Simulation summary

HISS gives the (100) surface of SrAg2Al2 [I4/mmm] (8.7 Å film) (remark: doubtful) an electronic DOS in a window of about ±0.2 eV centered on the Fermi energy of 0.456 states/eV per atom.
DFT (LDA) gives the O_S defect in 2H-tantalum(IV) sulfide [P6₃/mmc, no. 194] (1 in every 16 substituted) (remark: doubtful: it includes the strain energy of another functional's geometry) a substitutional energy of -1.93 eV.
DFT-HSE06 gives the neutral Va_Ti defect in NiV₂TiSi₂ [R3̄m, no. 166] (supercell of 24 atoms) an electronic DOS in a window of about ±0.4 eV centered on the Fermi energy of 0.567 states/eV per atom.
AM05 gives the (101̄0) face of MoVP₂ [P3̄m1, no. 164] (8.1 Å thick film) a work function Φ of 4.57 eV.
DFT-PBEsol gives the (010) face of PdPt₅Ge₂Si [Amm2, no. 38] (17.1 Å thick film) a work function Φ of 5.05 eV.
MACE-MPA-0 (machine-learned potential) predicts that InPt₂Ba₂ [C2/c, no. 15] (remark: without LO-TO splitting) has a highest-frequency Γ mode without LO–TO splitting of 123 cm⁻¹.
DFT-r2SCAN gives the Rh_W defect in hexagonal tungsten disilicide (1 in every 9 substituted) a substitutional energy of 1.04 eV.
DFT-PBEsol gives NbTiHfSi₆ [Imm2, no. 44] a lowest optical-branch frequency at the BZ center (negative for an imaginary mode) of 107.8 cm⁻¹.
PET-OMAD-S (machine-learned potential) gives MoMg₃N₃ [Cmcm, no. 63] a lowest optical-branch frequency at the BZ center (negative for an imaginary mode) of 140.1 cm⁻¹.
DFT-HSE06 predicts that P substituting for O (site 2 of 3) in Pb3Hf2SnO9 [P3m1] (1 in 18) (remark: doubtful) has a calculated largest eigenvalue gap in the neighborhood of the Fermi level of 1.073 eV, a total spin moment per cell of 0.000 μ_B and a maximum spin magnetic moment on a single atom of 0.000 μ_B.
DFT-PBEsol gives NiPd3Pt4Bi8 [P-3m1] an E_f of -0.26 eV/atom.
rev-vdW-DF2 predicts that the As_Te defect (site 3 of 3) in SnAg₂Te₃ [Cc, no. 9] (1 in every 18 substituted) (remark: doubtful: it includes the strain energy of another functional's geometry) has a substitutional energy of 0.81 eV.